Compound  Symmetry  Functional  Remark  Excess enthalpy over a mechanical mixture of P$\bar{6}$2m Pt$_{2}$Si and P$\bar{6}$2m Ni$_{2}$Si [meV/atom]
NiPtSi  P-62m  r2SCAN meta-GGA  doubtful: it includes the strain energy of another functional's geometry  20.61